Calculated properties

When HfZrO4(010) [Pc, #7] (slab thickness = 5.1 Å) is calculated with GGA-PBEsol, the EA is 3.77 eV. When Mo incorporated on the Nb sublattice in NbPb2 [P6222, #180] (dopant: Mo, 11.1%) is calculated with GGA-PBE, the near-Fermi-level density of states (DOS, window half-width ≈ 0.4 eV) is 0.640 states/eV per atom. We ran GFN1-xTB (tight binding) on As incorporated on the S sublattice (site 2 of 3) in NbWS3Se [P3m1, #156] (site fraction 1/12) and found that its near-Fermi-level density of states (DOS, window half-width ≈ 0.4 eV) is 0.634 states/eV per atom. We ran LDA on a neutral vacant Ge site in γ-Mg2GeO4 (periodic cell with 28 atoms) and found that its net spin magnetization integrated over the cell is 4 Bohr magnetons.